Task: estimate the DFT (PBEsol) result for BaMg₂AgIn (Fmm2, no. 42).
Answer: average volume per atom 27.4 Å³ per atom

Q: What does DFT (r2SCAN) give for Cu₃AgHg₂Si₂S₈ (P1, no. 1)?
A: The average volume per atom is 20.0 Å³ per atom.